When an O atom (bonded to 2 In, 1 Ga and 1 Zn; 3.12 Å from the defect) at an O vacancy holding two H (charge +2; as one H on metal and a hydroxyl; the missing O was bonded to 1 Ga and 3 Zn; nearest metals Zn at 1.8 Å, Zn at 1.9 Å, Zn at 2.7 Å, Ga at 3.1 Å and In at 3.4 Å) in non-crystalline InGaZnO₄ is calculated with r2SCAN meta-GGA (remark: not checked against measurements; a learned potential made the glass; without the cell's charged background, about 0.2 eV higher per unit of positive charge; with the core hole its sign may differ), the initial-state oxygen 1s core-electron binding energy minus its mean value in the film without defects is -0.38 eV and the defect-induced initial-state shift in the O 1s binding energy of the same atom is -0.05 eV.